DFT results

r²SCAN+D4 run on orthorhombic CFN (Imm2, no. 44) finished: average electron effective mass = 0.77 mₑ